- LaYCo₂ (Amm2, No. 38), (010) surface, 4.0 Å thick film: DFT-PBEsol work function φ 2.85 eV